DFT results

the reaction N2H4* → 2 NH2* on Ir(211) precovered with 1.6 hfac per nm², 1.82 nm² cell, hfac: hexafluoroacetylacetonate
functional: harmonic transition-state theory on rev-vdW-DF2
remark: this method missed its lab check on clean surfaces' barriers; any barrier to entering the layer is left out
decadic logarithm of the reactive sticking coefficient at 300 °C in the absence of blocking by the layer: 0.0

the reaction Ru(acac)2(CO)2* → Ru(acac)(CO)2* + acac* on Ru(10-15) precovered with 8.9 H per nm², 1.69 nm² cell, acac: acetylacetonate
functional: harmonic transition-state theory on optB88-vdW//rev-vdW-DF2
remark: the same calculation in rev-vdW-DF2 missed its lab check on clean surfaces' barriers; the barrier may be too high, as the path starts above the reactants' lowest state; any barrier to entering the layer is left out; DFT didn't follow the whole path; may be too fast, as any rise to the separated fragments isn't counted
decadic logarithm of the reactive sticking coefficient at 300 °C in the absence of blocking by the layer: 0.0

the reaction HI* → H* + I* on Mo(110) precovered with 2.3 (Cp) per nm², 1.75 nm² cell
functional: harmonic transition-state theory on optB88-vdW//rev-vdW-DF2
remark: the same calculation in rev-vdW-DF2 missed its lab check on clean surfaces' barriers; any barrier to entering the layer is left out; the saddle is mainly another motion than the bond's breaking
decadic logarithm of the reactive sticking coefficient at 300 °C in the absence of blocking by the layer: 0.0

reaction RhCp(CO)2* → Rh(cyclo[CCHCHCHCH])(CO)2* + H* on Rh(211) precovered with 7.9 NH per nm², surface cell area 1.78 nm²
functional: harmonic transition-state theory on RPBE//rev-vdW-DF2
remark: the barrier may be too low, as DFT didn't follow the whole path; DFT didn't follow the whole path; the saddle is mainly another motion than the bond's breaking; may be too fast, as any rise to the separated fragments isn't counted
decadic logarithm of the reactive sticking coefficient at 300 °C in the absence of blocking by the layer: -11.0